First-principles data

YPd4Au8 (I4/mmm) by DFT (r2SCAN) => yttrium 4d density of states at the Fermi energy per eV per yttrium atom 0.29, palladium 4d density of states at the Fermi energy per eV per palladium atom 0.29, gold 5d density of states at the Fermi energy per eV per gold atom 0.090
Ti3CO3 (P21/m) by DFT (r2SCAN) => titanium 3d density of states at the Fermi energy per eV per titanium atom 0.51, carbon 2p density of states at the Fermi energy per eV per carbon atom 0.030, oxygen 2p density of states at the Fermi energy per eV per oxygen atom 0.048
Mn2Co2RhIrAl2 (P-4m2) by DFT (r2SCAN) => manganese 3d density of states at the Fermi energy per eV per manganese atom 0.65, cobalt 3d density of states at the Fermi energy per eV per cobalt atom 0.54, rhodium 4d density of states at the Fermi energy per eV per rhodium atom 0.39, iridium 5d density of states at the Fermi energy per eV per iridium atom 0.47, aluminum 3p density of states at the Fermi energy per eV per aluminum atom 0.12
Ca3Pd2As3 (Cmcm) by DFT (r2SCAN) => calcium 3d density of states at the Fermi energy per eV per calcium atom 0.15, palladium 4d density of states at the Fermi energy per eV per palladium atom 0.26, arsenic 4s density of states at the Fermi energy per eV per arsenic atom 0.006, arsenic 4p density of states at the Fermi energy per eV per arsenic atom 0.40
Sc8P3OS4 (R-3m) by DFT (r2SCAN) => scandium 3d density of states at the Fermi energy per eV per scandium atom 0.65, phosphorus 3p density of states at the Fermi energy per eV per phosphorus atom 0.059, oxygen 2p density of states at the Fermi energy per eV per oxygen atom 0.047, sulfur 3p density of states at the Fermi energy per eV per sulfur atom 0.065
Sr2MgRuO6 (Fm-3m) by DFT (r2SCAN) => strontium 4d density of states at the Fermi energy per eV per strontium atom 0.059, ruthenium 4d density of states at the Fermi energy per eV per ruthenium atom 1.22, oxygen 2p density of states at the Fermi energy per eV per oxygen atom 0.31
Ba6AlSb2 (P-62m) by r2SCAN+rVV10 => barium 5d density of states at the Fermi energy per eV per barium atom 0.66, aluminum 3p density of states at the Fermi energy per eV per aluminum atom 0.32, antimony 5s density of states at the Fermi energy per eV per antimony atom 0.005, antimony 5p density of states at the Fermi energy per eV per antimony atom 0.071
Ni2HfAl (P63/mmc) by DFT (r2SCAN) => nickel 3d density of states at the Fermi energy per eV per nickel atom 0.35, hafnium 5d density of states at the Fermi energy per eV per hafnium atom 0.75, aluminum 3p density of states at the Fermi energy per eV per aluminum atom 0.63
GdRuGe (Pnma) by DFT (r2SCAN) => gadolinium 5d density of states at the Fermi energy per eV per gadolinium atom 0.51, gadolinium 4f density of states at the Fermi energy per eV per gadolinium atom 0.040, ruthenium 4d density of states at the Fermi energy per eV per ruthenium atom 0.71, germanium 4s density of states at the Fermi energy per eV per germanium atom 0.022, germanium 4p density of states at the Fermi energy per eV per germanium atom 0.40
SrRhPdSnSb (P4/nmm) by DFT (r2SCAN) => antimony 5p density of states at the Fermi energy per eV per antimony atom 0.39
BaMgRhAl2 (P4/mmm) by DFT (r2SCAN) => barium 5d density of states at the Fermi energy per eV per barium atom 0.84, rhodium 4d density of states at the Fermi energy per eV per rhodium atom 0.30, aluminum 3p density of states at the Fermi energy per eV per aluminum atom 0.24
Pd4Pt3Ga (C2/m) by DFT (r2SCAN) => palladium 4d density of states at the Fermi energy per eV per palladium atom 1.12, platinum 5d density of states at the Fermi energy per eV per platinum atom 1.29, gallium 4s density of states at the Fermi energy per eV per gallium atom 0.039, gallium 4p density of states at the Fermi energy per eV per gallium atom 0.22